First-principles data

crystal	symmetry	functional	mass per unit volume [g cm⁻³]	average nearest-neighbour interatomic distance [Å]	lattice parameter along the a axis [Å]	mean distance between the gold site and the 6 closest atoms [Å]
CsRbAuInCl6	F-43m	PBEsol	4.438	2.776	10.36	2.637